Simulation summary

We ran r2SCAN on the Pb₃SSe₂ (010) surface in #15 (19.2-Å-thick slab) and found that its CBM depth below vacuum is 4.03 eV.
We ran HSE06 on the MgZnS₂ (001) surface in #62 (20.6-Å-thick slab) and found that its CBM depth below vacuum is 3.06 eV.
When the CaCuSb (11-20) surface in #194 (4.4-Å-thick slab) is calculated with r2SCAN+SOC, the CBM depth below vacuum is 2.95 eV.
We ran TM on the CdSnZnO₃ (010) surface in #11 (4.4-Å-thick slab) and found that its CBM depth below vacuum is 3.97 eV.
We ran HISS on the (10-10) surface of strontium zinc oxide (SrZnO₂) in #152 (6.5-Å-thick slab) and found that its CBM depth below vacuum is 1.65 eV.
We ran r2SCAN on the CaAg₂GeS₄ (100) surface in #23 (10.2-Å-thick slab) and found that its CBM depth below vacuum is 4.40 eV.
We ran WC on a sheet of Mo₅S₇SeTe₂ (remark: doubtful) and found that its CBM depth below vacuum is 4.20 eV.
We ran EV93 on the Cs₂Cd₂OSe₂ (010) surface in #12 (4.3-Å-thick slab) and found that its CBM depth below vacuum is 1.34 eV.
We ran MS1 on a sheet of WMoS₂Se₂ in #10 (2L) and found that its CBM depth below vacuum is 3.53 eV.
When the (001) surface of KICl2 in C2/c (17.3 Å film) is calculated with sX-LDA, the CBM depth below vacuum is 3.96 eV.
We ran MS0 on the NaLi₂LaP₂ (11-20) surface in #164 (10.7-Å-thick slab) and found that its CBM depth below vacuum is 2.48 eV.
When the (10-11) surface of lanthanum yttrium oxide (LaYO₃) in #148 (9.8-Å-thick slab) is calculated with r2SCAN, the CBM depth below vacuum is 0.84 eV.